Calculated properties

[rev-vdW-DF2//r2SCAN+rVV10] amorphous HfO2 with 6.7 OH per 100 Å² of surface, reaction C6H6N* + H2O → aniline + OH* at a full inhibitor layer of aniline (bound by aniline + OH* → C6H6N* + H2O; 4.2 per nm²), 1.19 nm² supercell (remark: r2SCAN+rVV10 missed its lab check on layers' densities and losses; a higher saddle may lie on the way; one patch of a glass that a learned potential made): activation barrier from the adsorbed state = 0.61 eV, ETS − E(separated reactants) = -0.27 eV